First-principles data

Formula, Symmetry, Theory, Remark, Result
InBH4, "Cmcm, orthorhombic", DFT (r2SCAN), the crystal is unstable, energy to give off H2 -0.30 eV per molecule
K2PdH4, "I4/mmm, tetragonal", DFT (r2SCAN), -, energy to give off H2 0.93 eV per molecule; mass that the first step gives off as H2 1.07 %
Na2SiH6, P-3m1, DFT (r2SCAN), -, energy to give off H2 0.03 eV per molecule; mass that the first step gives off as H2 5.03 %
MgBe2H6, "C2/c, monoclinic", DFT (r2SCAN), the crystal is unstable, energy to give off H2 0.19 eV per molecule